Computed values

1. triclinic C12H12BrPS (P-1, #2): r2SCAN with spin–orbit coupling energy separation of the spin-split valence bands 0.00 meV, valence-band spin-splitting coefficient α 0.00 eV Å, conduction-band spin splitting 0.00 meV, coefficient α of the linear-in-k spin splitting in the conduction band 0.00 eV Å
2. tetragonal FrClO4 (P4_2/nmc, #137): r2SCAN with spin–orbit coupling energy separation of the spin-split valence bands 0.00 meV, valence-band spin-splitting coefficient α 0.00 eV Å, conduction-band spin splitting 0.00 meV, coefficient α of the linear-in-k spin splitting in the conduction band 0.00 eV Å
3. Ag3SbSe2S2 (C2): r2SCAN with spin–orbit coupling energy separation of the spin-split valence bands 16 meV, valence-band spin-splitting coefficient α 0.72 eV Å, conduction-band spin splitting 14 meV, coefficient α of the linear-in-k spin splitting in the conduction band 0.66 eV Å
4. monoclinic Au2ZnF12 (C2/c, #15): r2SCAN with spin–orbit coupling energy separation of the spin-split valence bands 0.00 meV, valence-band spin-splitting coefficient α 0.00 eV Å, conduction-band spin splitting 0.00 meV, coefficient α of the linear-in-k spin splitting in the conduction band 0.00 eV Å
5. tetragonal CuLa2LiO2Te2 (P-4m2, #115): r2SCAN with spin–orbit coupling energy separation of the spin-split valence bands 0.00 meV, conduction-band spin splitting 61 meV
6. triclinic Bi2K2O5 (P1, #1): r2SCAN with spin–orbit coupling energy separation of the spin-split valence bands 11 meV, conduction-band spin splitting 36 meV, coefficient α of the linear-in-k spin splitting in the conduction band 0.25 eV Å
7. triclinic C14H8Cl2N2O (P-1, #2): r2SCAN with spin–orbit coupling energy separation of the spin-split valence bands 0.00 meV, valence-band spin-splitting coefficient α 0.00 eV Å, conduction-band spin splitting 0.00 meV, coefficient α of the linear-in-k spin splitting in the conduction band 0.00 eV Å
8. KAgZrF6 (P312): r2SCAN with spin–orbit coupling energy separation of the spin-split valence bands 0.00 meV, conduction-band spin splitting 0.00 meV